According to r2SCAN meta-GGA, a Ga atom (with a share of the trapped electrons; neighbours O at 1.88, 1.89 and 1.92 Å; nearest metal Ga at 2.60 Å; 1.68 Å from the defect) at an O vacancy holding one H (charge -1; as H on metal; the missing O was bonded to 1 In, 1 Ga and 2 Zn; nearest metals Ga at 1.2 Å, Ga at 1.7 Å, Ga at 2.8 Å, Zn at 3.0 Å and In at 3.3 Å) in a-InGaZnO4 model prepared by cooling at 3 K/ps (remark: not checked against measurements; a learned potential made the glass; it may ionize in a larger cell; metals trap two of the electrons, and in HSE06 such forms are almost never as stable as charge +1; without the cell's charged background, about 0.2 eV higher per unit of positive charge; with the core hole its sign may differ) has an initial-state ΔBE(Ga 1s) vs. the Ga mean in the defect-free film of -0.37 eV and a defect-induced initial-state shift in the Ga 1s binding energy of the same atom of -0.21 eV.
According to r2SCAN meta-GGA, a Ga atom (bonded to 4 O; 3.68 Å from the defect) at an O vacancy (charge 0; the missing O was bonded to 2 In and 2 Ga; nearest metals Ga at 1.5 Å, In at 1.9 Å, In at 2.3 Å, Ga at 2.5 Å and Ga at 3.4 Å) in amorphous In-Ga oxide (In:Ga = 1:2) (remark: not checked against measurements; a learned potential made the glass; with the core hole its sign may differ) has an initial-state ΔBE(Ga 1s) vs. the Ga mean in the defect-free film of 0.10 eV and a defect-induced initial-state shift in the Ga 1s binding energy of the same atom of 0.02 eV.
According to r2SCAN meta-GGA, a Ga atom (bonded to 4 O; to 5 O without the defect; 3.93 Å from the defect) at an O vacancy (charge 0; the missing O was bonded to 3 Ga; nearest metals Ga at 1.6 Å, Ga at 1.6 Å, Ga at 1.9 Å, Ga at 3.4 Å and Ga at 3.5 Å) in Ga2O3 in the amorphous phase (remark: not checked against measurements; a learned potential made the glass; with the core hole its sign may differ) has an initial-state ΔBE(Ga 1s) vs. the Ga mean in the defect-free film of 0.30 eV and a defect-induced initial-state shift in the Ga 1s binding energy of the same atom of 0.14 eV.
According to r2SCAN meta-GGA, a Ga atom (bonded to 5 O; 2.35 Å from the defect) at interstitial H (charge +1; as a hydroxyl; nearest metals Ga at 2.4 Å, Ga at 2.5 Å, In at 2.7 Å, Ga at 2.8 Å and Ga at 3.0 Å) in In-Ga-O in the amorphous phase (In:Ga at. ratio 1:5) (remark: not checked against measurements; a learned potential made the glass; without the cell's charged background, about 0.2 eV higher per unit of positive charge; with the core hole its sign may differ) has an initial-state ΔBE(Ga 1s) vs. the Ga mean in the defect-free film of 0.35 eV and a defect-induced initial-state shift in the Ga 1s binding energy of the same atom of 0.34 eV.
At the r2SCAN meta-GGA level, a Ga atom (bonded to 4 O; 3.98 Å from the defect) at an O vacancy holding one H (charge +1; as H on metal; the missing O was bonded to 1 Ga and 3 Zn; nearest metals Ga at 1.7 Å, Zn at 2.1 Å, Zn at 2.1 Å, Zn at 2.3 Å and Ga at 3.0 Å) in amorphous oxide with a metal composition of In:Ga:Zn = 1:3:2 (remark: not checked against measurements; a learned potential made the glass; without the cell's charged background, about 0.2 eV higher per unit of positive charge; with the core hole its sign may differ) shows an initial-state ΔBE(Ga 1s) vs. the Ga mean in the defect-free film of 0.08 eV and a defect-induced initial-state shift in the Ga 1s binding energy of the same atom of 0.02 eV.
At the r2SCAN meta-GGA level, a Ga atom (bonded to 5 O; 2.37 Å from the defect) at interstitial H (charge +1; as a hydroxyl; nearest metals Ga at 2.4 Å, Zn at 2.4 Å, Ga at 2.6 Å, Ga at 3.1 Å and Ga at 3.2 Å) in Ga-Zn-O in the amorphous phase (Ga:Zn at. ratio 5:1) (remark: not checked against measurements; a learned potential made the glass; without the cell's charged background, about 0.2 eV higher per unit of positive charge; with the core hole its sign may differ) shows an initial-state ΔBE(Ga 1s) vs. the Ga mean in the defect-free film of 0.43 eV and a defect-induced initial-state shift in the Ga 1s binding energy of the same atom of 0.74 eV.
At the r2SCAN meta-GGA level, a Ga atom (neighbours O at 1.82, 1.85 and 1.86 Å; H at 1.60 Å; nearest metal Ga at 3.05 Å; 1.6 Å from the defect) at interstitial H (charge -1; as H on metal; nearest metals Ga at 1.6 Å, In at 1.9 Å, Ga at 2.7 Å, In at 2.9 Å and Ga at 3.0 Å) in In-Ga-O in the amorphous phase (In:Ga at. ratio 1:1) (remark: not checked against measurements; a learned potential made the glass; usually not the lowest form at this charge; without the cell's charged background, about 0.2 eV higher per unit of positive charge; with the core hole its sign may differ) shows an initial-state ΔBE(Ga 1s) vs. the Ga mean in the defect-free film of -0.02 eV and a defect-induced initial-state shift in the Ga 1s binding energy of the same atom of -0.26 eV.
According to r2SCAN meta-GGA, a Ga atom (bonded to 4 O; 3.99 Å from the defect) at an O vacancy (charge +2; the missing O was bonded to 2 In, 1 Ga and 1 Zn; nearest metals Ga at 1.7 Å, Zn at 2.1 Å, In at 2.4 Å, In at 2.5 Å and In at 3.5 Å) in amorphous oxide with a metal composition of In:Ga:Zn = 2:3:1 (remark: not checked against measurements; a learned potential made the glass; includes a lasting rearrangement of the glass; without the cell's charged background, about 0.2 eV higher per unit of positive charge; with the core hole its sign may differ) has an initial-state ΔBE(Ga 1s) vs. the Ga mean in the defect-free film of 0.28 eV and a defect-induced initial-state shift in the Ga 1s binding energy of the same atom of 0.17 eV.
At the r2SCAN meta-GGA level, a Ga atom (bonded to 5 O; 2.71 Å from the defect) at interstitial H (charge -1; as a hydroxyl; nearest metals In at 2.4 Å, In at 2.6 Å, In at 2.6 Å, Ga at 2.7 Å and In at 3.0 Å) in amorphous oxide with a metal composition of In:Ga:Zn = 5:1:3 (remark: not checked against measurements; a learned potential made the glass; the structure isn't a minimum in HSE06; it may ionize in a larger cell; metals trap two of the electrons, and in HSE06 such forms are almost never as stable as charge +1; without the cell's charged background, about 0.2 eV higher per unit of positive charge; with the core hole its sign may differ) shows an initial-state ΔBE(Ga 1s) vs. the Ga mean in the defect-free film of 0.27 eV and a defect-induced initial-state shift in the Ga 1s binding energy of the same atom of 0.06 eV.
At the r2SCAN meta-GGA level, a Ga atom (bonded to 4 O; 3.38 Å from the defect) at interstitial H (charge +1; as a hydroxyl; nearest metals Ga at 2.4 Å, Ga at 2.7 Å, In at 2.8 Å, Ga at 3.1 Å and Ga at 3.4 Å) in amorphous oxide with a metal composition of In:Ga:Zn = 3:2:1 (remark: not checked against measurements; a learned potential made the glass; without the cell's charged background, about 0.2 eV higher per unit of positive charge; with the core hole its sign may differ) shows an initial-state ΔBE(Ga 1s) vs. the Ga mean in the defect-free film of -0.57 eV and a defect-induced initial-state shift in the Ga 1s binding energy of the same atom of 0.09 eV.
According to r2SCAN meta-GGA, a Ga atom (bonded to 4 O; 3.30 Å from the defect) at interstitial H (charge -1; as a hydroxyl; nearest metals Ga at 2.3 Å, Zn at 2.5 Å, Zn at 2.8 Å, Zn at 2.9 Å and Zn at 3.0 Å) in amorphous Ga-Zn oxide (Ga:Zn = 1:1) (remark: not checked against measurements; a learned potential made the glass; metals trap two of the electrons, and in HSE06 such forms are almost never as stable as charge +1; includes a lasting rearrangement of the glass; without the cell's charged background, about 0.2 eV higher per unit of positive charge; with the core hole its sign may differ) has an initial-state ΔBE(Ga 1s) vs. the Ga mean in the defect-free film of 0.05 eV and a defect-induced initial-state shift in the Ga 1s binding energy of the same atom of 0.16 eV.
At the r2SCAN meta-GGA level, a Ga atom (bonded to 4 O; 2.84 Å from the defect) at interstitial H (charge -1; as H on metal; nearest metals In at 1.9 Å, In at 1.9 Å, Ga at 2.8 Å, Ga at 2.9 Å and In at 3.2 Å) in amorphous oxide with a metal composition of In:Ga:Zn = 4:2:3 (remark: not checked against measurements; a learned potential made the glass; usually not the lowest form at this charge; without the cell's charged background, about 0.2 eV higher per unit of positive charge; with the core hole its sign may differ) shows an initial-state ΔBE(Ga 1s) vs. the Ga mean in the defect-free film of 0.01 eV and a defect-induced initial-state shift in the Ga 1s binding energy of the same atom of -0.02 eV.
At the r2SCAN meta-GGA level, a Ga atom (with a share of the trapped electrons; neighbours O at 1.90, 2.01 and 2.06 Å; nearest metal Zn at 2.57 Å; 1.47 Å from the defect) at an O vacancy (charge 0; the missing O was bonded to 1 Ga and 2 Zn; nearest metals Ga at 1.5 Å, Zn at 1.6 Å, Zn at 2.0 Å, Ga at 3.1 Å and Zn at 3.6 Å) in Ga-Zn-O in the amorphous phase (Ga:Zn at. ratio 1:2) (remark: not checked against measurements; a learned potential made the glass; with the core hole its sign may differ) shows an initial-state ΔBE(Ga 1s) vs. the Ga mean in the defect-free film of 0.45 eV and a defect-induced initial-state shift in the Ga 1s binding energy of the same atom of 0.22 eV.
According to r2SCAN meta-GGA, a Ga atom (bonded to 4 O; 3.66 Å from the defect) at an O vacancy holding one H (charge +1; as H on metal; the missing O was bonded to 1 In, 1 Ga and 1 Zn; nearest metals Zn at 1.7 Å, In at 2.1 Å, Ga at 2.5 Å, Ga at 3.0 Å and Zn at 3.6 Å) in amorphous oxide with a metal composition of In:Ga:Zn = 2:1:1 (remark: not checked against measurements; a learned potential made the glass; includes a lasting rearrangement of the glass; without the cell's charged background, about 0.2 eV higher per unit of positive charge; with the core hole its sign may differ) has an initial-state ΔBE(Ga 1s) vs. the Ga mean in the defect-free film of 0.38 eV and a defect-induced initial-state shift in the Ga 1s binding energy of the same atom of 0.16 eV.
According to r2SCAN meta-GGA, a Ga atom (neighbours O at 1.81, 1.85, 1.88 and 1.96 Å; nearest metal Zn at 2.95 Å) in amorphous In-Ga-Zn oxide (In:Ga:Zn = 1:1:4) (defect-free, quenched sample 4) (remark: not checked against measurements; a learned potential made the glass) has an initial-state ΔBE(Ga 1s) vs. the Ga mean in the defect-free film of 0.46 eV.
According to r2SCAN meta-GGA, a Ga atom (bonded to 5 O; 3.82 Å from the defect) at interstitial H (charge -1; as H on metal; nearest metals Zn at 1.7 Å, Zn at 1.7 Å, Zn at 2.7 Å, In at 2.9 Å and Zn at 3.0 Å) in amorphous oxide with a metal composition of In:Ga:Zn = 1:1:2 (remark: not checked against measurements; a learned potential made the glass; usually not the lowest form at this charge; without the cell's charged background, about 0.2 eV higher per unit of positive charge; with the core hole its sign may differ) has an initial-state ΔBE(Ga 1s) vs. the Ga mean in the defect-free film of 0.18 eV and a defect-induced initial-state shift in the Ga 1s binding energy of the same atom of 0.03 eV.
According to r2SCAN meta-GGA, a Ga atom (with a share of the trapped electrons; neighbours O at 1.85, 1.89 and 1.90 Å; nearest metal In at 2.50 Å; 2.46 Å from the defect) at interstitial H (charge -1; as a hydroxyl; nearest metals Ga at 2.5 Å, Ga at 2.5 Å, In at 2.5 Å, In at 2.6 Å and In at 2.7 Å) in In-Ga-O in the amorphous phase (In:Ga at. ratio 3:1) (remark: not checked against measurements; a learned potential made the glass; metals trap two of the electrons, and in HSE06 such forms are almost never as stable as charge +1; without the cell's charged background, about 0.2 eV higher per unit of positive charge; with the core hole its sign may differ) has an initial-state ΔBE(Ga 1s) vs. the Ga mean in the defect-free film of 0.32 eV and a defect-induced initial-state shift in the Ga 1s binding energy of the same atom of 0.29 eV.
According to r2SCAN meta-GGA, a Ga atom (bonded to 4 O; to 5 O without the defect; 3.68 Å from the defect) at interstitial H (charge -1; as H on metal; nearest metals Ga at 1.6 Å, Ga at 2.9 Å, Ga at 3.1 Å, In at 3.2 Å and In at 3.2 Å) in amorphous oxide with a metal composition of In:Ga:Zn = 1:4:1 (remark: not checked against measurements; a learned potential made the glass; usually not the lowest form at this charge; includes a lasting rearrangement of the glass; without the cell's charged background, about 0.2 eV higher per unit of positive charge; with the core hole its sign may differ) has an initial-state ΔBE(Ga 1s) vs. the Ga mean in the defect-free film of 0.16 eV and a defect-induced initial-state shift in the Ga 1s binding energy of the same atom of -0.07 eV.
According to r2SCAN meta-GGA, a Ga atom (neighbours O at 1.85, 1.88, 1.89 and 1.92 Å; nearest metal Zn at 2.77 Å; 2.91 Å from the defect) at an O vacancy (charge +2; the missing O was bonded to 1 In and 2 Ga; nearest metals In at 1.8 Å, Ga at 2.1 Å, Ga at 2.9 Å, Zn at 3.2 Å and Ga at 3.3 Å) in amorphous oxide with a metal composition of In:Ga:Zn = 1:2:1 (remark: not checked against measurements; a learned potential made the glass; without the cell's charged background, about 0.2 eV higher per unit of positive charge; with the core hole its sign may differ) has an initial-state ΔBE(Ga 1s) vs. the Ga mean in the defect-free film of 0.24 eV and a defect-induced initial-state shift in the Ga 1s binding energy of the same atom of 0.65 eV.
At the r2SCAN meta-GGA level, a Ga atom (bonded to 4 O; 3.40 Å from the defect) at interstitial H (charge +1; as a hydroxyl; nearest metals Zn at 2.5 Å, Zn at 2.6 Å, In at 2.6 Å, In at 2.6 Å and In at 2.8 Å) in amorphous oxide with a metal composition of In:Ga:Zn = 5:1:6 (remark: not checked against measurements; a learned potential made the glass; without the cell's charged background, about 0.2 eV higher per unit of positive charge; with the core hole its sign may differ) shows an initial-state ΔBE(Ga 1s) vs. the Ga mean in the defect-free film of 0.20 eV and a defect-induced initial-state shift in the Ga 1s binding energy of the same atom of 0.00 eV.
According to r2SCAN meta-GGA, a Ga atom (neighbours O at 1.83, 1.85 and 1.90 Å; H at 1.57 Å; nearest metal Zn at 3.05 Å; 1.57 Å from the defect) at an O vacancy holding two H (charge +2; as one H on metal and a hydroxyl; the missing O was bonded to 1 In, 1 Ga and 1 Zn; nearest metals Ga at 2.1 Å, Zn at 2.5 Å, In at 2.7 Å, Zn at 3.3 Å and Ga at 3.5 Å) in amorphous oxide with a metal composition of In:Ga:Zn = 1:3:6 (remark: not checked against measurements; a learned potential made the glass; without the cell's charged background, about 0.2 eV higher per unit of positive charge; with the core hole its sign may differ) has an initial-state ΔBE(Ga 1s) vs. the Ga mean in the defect-free film of 0.22 eV and a defect-induced initial-state shift in the Ga 1s binding energy of the same atom of -0.06 eV.
At the r2SCAN meta-GGA level, a Ga atom (bonded to 4 O; 3.50 Å from the defect) at interstitial H (charge -1; as a hydroxyl; nearest metals Zn at 2.4 Å, Zn at 2.5 Å, In at 2.8 Å, In at 2.9 Å and In at 2.9 Å) in amorphous oxide with a metal composition of In:Ga:Zn = 2:2:1 (remark: not checked against measurements; a learned potential made the glass; metals trap two of the electrons, and in HSE06 such forms are almost never as stable as charge +1; includes a lasting rearrangement of the glass; without the cell's charged background, about 0.2 eV higher per unit of positive charge; with the core hole its sign may differ) shows an initial-state ΔBE(Ga 1s) vs. the Ga mean in the defect-free film of -0.12 eV and a defect-induced initial-state shift in the Ga 1s binding energy of the same atom of 0.07 eV.
According to r2SCAN meta-GGA, a Ga atom (neighbours O at 1.78, 1.84, 1.85 and 1.86 Å; nearest metal Zn at 2.81 Å) in amorphous In-Ga-Zn oxide (In:Ga:Zn = 2:1:2) (defect-free, quenched sample 4) (remark: not checked against measurements; a learned potential made the glass) has an initial-state ΔBE(Ga 1s) vs. the Ga mean in the defect-free film of -0.26 eV.
According to r2SCAN meta-GGA, a Ga atom (bonded to 4 O; 2.31 Å from the defect) at interstitial H (charge +1; as a hydroxyl; nearest metals Ga at 2.3 Å, Ga at 2.5 Å, In at 2.7 Å, In at 3.1 Å and In at 3.3 Å) in In-Ga-O in the amorphous phase (In:Ga at. ratio 2:1) (remark: not checked against measurements; a learned potential made the glass; includes a lasting rearrangement of the glass; without the cell's charged background, about 0.2 eV higher per unit of positive charge; with the core hole its sign may differ) has an initial-state ΔBE(Ga 1s) vs. the Ga mean in the defect-free film of -0.14 eV and a defect-induced initial-state shift in the Ga 1s binding energy of the same atom of -0.14 eV.
According to r2SCAN meta-GGA, a Ga atom (bonded to 5 O; to 4 O without the defect; 3.01 Å from the defect) at an O vacancy holding two H (charge +2; as one H on metal and a hydroxyl; the missing O was bonded to 3 In and 1 Ga; nearest metals Ga at 1.7 Å, In at 2.3 Å, In at 2.6 Å, In at 2.9 Å and In at 3.3 Å) in amorphous oxide with a metal composition of In:Ga:Zn = 3:1:1 (remark: not checked against measurements; a learned potential made the glass; without the cell's charged background, about 0.2 eV higher per unit of positive charge; with the core hole its sign may differ) has an initial-state ΔBE(Ga 1s) vs. the Ga mean in the defect-free film of 0.38 eV and a defect-induced initial-state shift in the Ga 1s binding energy of the same atom of 0.05 eV.
At the r2SCAN meta-GGA level, a Ga atom (with a share of the trapped electrons; neighbours O at 1.84, 1.85 and 1.94 Å; nearest metal In at 2.81 Å; 2.66 Å from the defect) at interstitial H (charge -1; as a hydroxyl; nearest metals In at 2.6 Å, Ga at 2.7 Å, In at 2.7 Å, In at 2.7 Å and In at 2.8 Å) in amorphous oxide with a metal composition of In:Ga:Zn = 10:1:1 (remark: not checked against measurements; a learned potential made the glass; it may ionize in a larger cell; metals trap two of the electrons, and in HSE06 such forms are almost never as stable as charge +1; without the cell's charged background, about 0.2 eV higher per unit of positive charge; with the core hole its sign may differ) shows an initial-state ΔBE(Ga 1s) vs. the Ga mean in the defect-free film of 0.32 eV and a defect-induced initial-state shift in the Ga 1s binding energy of the same atom of 0.45 eV.